First-principles data

diamond cubic Si (Fd-3m), Zn on Si's site next to interstitial H, charge 0, spin 1/2, about C1 symmetry, nucleus: Si with 4 Si at 2.35 to 2.36 Å, 3.76 Å from the atom with the most spin
functional: DD-PBE0 on HSE06 geometries
remark: probably depends on the cell's size; the isotropic part lacks core polarization
isotropic ²⁹Si hyperfine coupling a: -6.35 MHz
axial ²⁹Si hyperfine coupling b (A∥ = a + 2b): -3.44 MHz